Calculated properties

BaAgTl3 (space group I4mm), (112) surface by r2SCAN meta-GGA (remark: on the Tl side of (112), next to Ba and Tl) => DFT-r2SCAN reaction barrier for H$_2$ dissociation starting from the free molecule and clean surface 0.796 eV
sodium thallium gadolinium chloride Na2TlGdCl6 (space group R-3, No. 148) by r2SCAN meta-GGA => heat of formation -2.1 eV per atom
Tl$_2$MoI$_6$ (space group R$\bar{3}$, No. 148) by r2SCAN+rVV10 => maximum local magnetic moment 1.87 μ_B, magnetization 0.07 T, modulus of the electron spin polarization P(E$_F$) 100 %, energy of the lowest non-ferromagnetic order relative to the ferromagnetic state 22 meV per magnetic atom
AgCd$_2$AlSe$_4$ (space group Pmn2$_1$, No. 31) by HSE06+D3 => heat of formation -0.7 eV per atom
BaPb2Bi2 (space group R-3m) by r2SCAN meta-GGA => density 8.28 g/cm3, formation energy with respect to competing phases -23 meV atom⁻¹, cohesion energy 2.95 eV per atom, Fermi-level density of states 0.04 per eV per atom
KAuHg (space group Pnma, No. 62) by r2SCAN meta-GGA => heat of formation -0.3 eV per atom
plutonium disilicide (PuSi$_2$) (space group P6/mmm, No. 191) by r2SCAN meta-GGA => maximum local magnetic moment 4.96 μ_B, magnetization 0.00 T, modulus of the electron spin polarization P(E$_F$) 0.00 %, energy of the lowest non-ferromagnetic order relative to the ferromagnetic state -240 meV per magnetic atom
RbGdW2O8 (space group C2/c), (010) surface, atoms: as cut by r2SCAN+U+rVV10 => semilocal ionization energy 3.36 eV, E$_{vac}$ − E$_{CBM}$ (semilocal DFT) -0.77 eV
BaEuHfZrO$_6$ (space group F$\bar{4}$3m, No. 216) by HSE06 hybrid DFT => calculated min. direct gap 2.75 eV, density 7.57 g/cm3, formation energy with respect to competing phases 28 meV atom⁻¹
PbSc$_2$O$_2$ (space group I4/mmm, No. 139) by r2SCAN+rVV10 => density 6.35 g/cm3, formation energy with respect to competing phases 36 meV atom⁻¹, cohesion energy 6.16 eV per atom, Fermi-level density of states 0.18 per eV per atom
CaIn2O4 (space group Fd-3m), (100) surface by r2SCAN meta-GGA (remark: may be polar) => surface energy 1.6 J/m²
TaCo3Ga2 (space group P-3m1) by r2SCAN meta-GGA => cell volume per atom 12 A^3/atom
Ca$_{16}$CoSi$_7$O$_{32}$ (101) surface (space group P1, No. 1) by r2SCAN meta-GGA => surface energy 1.0 J/m²
ZrAsS (211) surface (space group P4/nmm, No. 129) by r2SCAN+rVV10 => surface energy 0.7 J/m²
Zr4N (space group Cmce) by GGA-PBEsol => bulk modulus 118 GPa
quartz-type germania, neutral missing oxygen atom (v$_\text{O}$), at the O-rich extreme by r2SCAN meta-GGA => energy of formation 3.4 eV